First-principles data

MgZn2O3 in #25, lanthanum at the magnesium position (LaMg), 1 in 8
functional: r²SCAN
energy of substitution: 0.1 eV

w-BN in P63mc, C substituting for N, 1 in 18
functional: PBE
energy of substitution: 4.2 eV

Sn2S3Se in #156, bismuth at the selenium position (BiSe), 1 in 4
functional: PBE+D3(BJ)
remark: doubtful
energy of substitution: 1.2 eV

Mg4SeTe3 in #115, phosphorus at the selenium position (PSe), 1 in 4
functional: PBEsol+D3(BJ)
energy of substitution: 2.9 eV

palladium ditelluride (PdTe2) in #205, phosphorus at the tellurium position (PTe), 1 in 16
functional: SevenNet-0 (machine-learned potential)
remark: doubtful: it includes the strain energy of another functional's geometry
energy of substitution: 0.3 eV

GeAsSe, aluminum at the germanium position (AlGe) (site 2 of 2) in a sheet, 1 in 8
functional: PBEsol
energy of substitution: 0.1 eV

CdSbS2Br in #12, sodium at the cadmium position (NaCd) (next to 4 Br and 2 S), 1 in 6
functional: r²SCAN
energy of substitution: 0.1 eV

MgZnSe2 in #156, arsenic at the selenium position (AsSe) (next to 1 Mg and 3 Zn), 1 in 18
functional: r²SCAN
energy of substitution: 2.6 eV

dilithium peroxide (LiO) in #189, nitrogen at the oxygen position (NO) (site 2 of 2), 1 in 18
functional: MS2
remark: doubtful: it includes the strain energy of another functional's geometry
energy of substitution: 3.8 eV

InGaSeTe in R3m, I substituting for Se, under +1% of biaxial strain in the (0001) plane (on the ordered crystal's own axes), 1 in 7
functional: PBE+D3(BJ)
energy of substitution: 0.3 eV

Sr2GaTaO6 in I4/m, F substituting for O (4-fold site), 1 in 18
functional: r²SCAN
energy of substitution: 1.4 eV

TiTaGe2Si2 in #5, scandium at the tantalum position (ScTa), 1 in 6
functional: PBEsol
energy of substitution: -0.4 eV

PtMoSe3Te in #156, arsenic at the tellurium position (AsTe), 1 in 4
functional: PET-MAD-S 1.6 (machine-learned potential)
remark: doubtful: it includes the strain energy of another functional's geometry
energy of substitution: 0.3 eV

lanthanum pyrosilicate (La2Si2O7) in #11, chlorine at the oxygen position (ClO) (site 4 of 5), 1 in 28
functional: optB88-vdW
remark: doubtful: it includes the strain energy of another functional's geometry
energy of substitution: 5.5 eV

Bi2TeI in R-3m, As substituting for Te, 1 in 8
functional: PBE+D3(BJ)
remark: doubtful
energy of substitution: 0.5 eV

NaCl-type caesium iodide, chlorine at the iodine position (ClI), 1 in 16
functional: SevenNet-l3i5 (machine-learned potential)
energy of substitution: -0.6 eV

LaRuSi in P4/nmm, Cu substituting for Ru, 1 in 8
functional: SCAN
remark: doubtful: it includes the strain energy of another functional's geometry
energy of substitution: 1.2 eV

In3GaAs3Bi in #38, silicon at the arsenic position (SiAs) (next to 2 Ga and 2 In), 1 in 12
functional: PET-OMat-S (machine-learned potential)
energy of substitution: 0.9 eV

ScGaAl2As4 in I4/mmm, O substituting for As (next to 2 Al, 2 Ga and 2 Sc), 1 in 16
functional: PBEsol
energy of substitution: -3.3 eV

In2Ga2As3Sb in #160, silicon at the gallium position (SiGa) (site 2 of 2), 1 in 8
functional: r²SCAN
remark: doubtful: it includes the strain energy of another functional's geometry
energy of substitution: 1.5 eV

CdZnTe2 in R3m, Sb substituting for Zn, 1 in 7
functional: SevenNet-l3i5 (machine-learned potential)
energy of substitution: 1.3 eV

Cd6SSe3Te2 in P3m1, P substituting for Te (site 2 of 2), 1 in 6
functional: optB88-vdW
remark: doubtful: it includes the strain energy of another functional's geometry
energy of substitution: 1.1 eV

Sn3S2Se4 in #156, antimony at the tin position (SbSn) (site 3 of 3), 1 in 12
functional: PET-OMat-S+D3(BJ) (machine-learned potential)
energy of substitution: 0.7 eV

CdZn7S8 in #156, silver at the cadmium position (AgCd), 1 in 4
functional: r²SCAN+D3(BJ)-ATM
remark: doubtful: it includes the strain energy of another functional's geometry
energy of substitution: 1.9 eV

HfZr2S2Se4 in #156, phosphorus at the selenium position (PSe) (site 3 of 4), 1 in 16
functional: PBE+D3(BJ)
energy of substitution: 2.0 eV

zinc-blende ZnTe, antimony at the tellurium position (SbTe), 1 in 16
functional: PET-OMat-S (machine-learned potential)
energy of substitution: 1.2 eV

MnFe2Al in #71, cadmium at the aluminum position (CdAl), under +0.75% of biaxial strain in the (100) plane ({110} on the underlying cubic axes), 1 in 8
functional: r²SCAN
remark: doubtful: it includes the strain energy of another functional's geometry
energy of substitution: 2.6 eV

Ge3Si3N8 in Imm2, Bi substituting for Ge (4-fold site), 1 in 6
functional: r²SCAN
energy of substitution: 5.1 eV

hafnium(IV) telluride (HfTe2) in #164, indium at the hafnium position (InHf), 1 in 9
functional: r²SCAN+rVV10
remark: doubtful: it includes the strain energy of another functional's geometry
energy of substitution: 2.5 eV

CSi3 in #6, indium at the silicon position (InSi) (site 9 of 9), 1 in 18
functional: LDA
remark: doubtful: it includes the strain energy of another functional's geometry
energy of substitution: 0.6 eV

TaV2 Laves phase in #227, tungsten at the tantalum position (W_Ta), 1 in 8
functional: PBEsol
energy of substitution: -0.1 eV

NbMoAs2 in #164, germanium at the arsenic position (GeAs) (site 2 of 2), 1 in 16
functional: MACE-MPA-0 (machine-learned potential)
energy of substitution: 0.3 eV